{"compound": "CoPdScZn", "space_group": "No. 216", "system": "point defect Vac_Sc^{×}, 32-atom simulation cell, with respect to the elemental phases", "method": "PBEsol", "defect formation energy [eV]": 3.07}
{"compound": "In4AlAs4Sb", "space_group": "I-4m2", "system": "neutral Al-on-As antisite (next to 4 In), 30-atom cell, from the pure elements", "method": "SG4", "remark": "doubtful: it includes the strain energy of another functional's geometry", "defect formation energy [eV]": 2.28}
{"compound": "AlGa4InSb6", "space_group": "No. 6", "system": "point defect Ga_Sb^{×} (site 5 of 6), 24-atom simulation cell, with respect to the elemental phases", "method": "AM05", "remark": "doubtful: it includes the strain energy of another functional's geometry", "defect formation energy [eV]": 1.12}
{"compound": "AlGa3NP3", "space_group": "No. 160", "system": "point defect Vac_Ga^{×} (next to 1 Ga and 3 N), 32-atom simulation cell, with respect to the elemental phases", "method": "PBEsol", "defect formation energy [eV]": 1.60}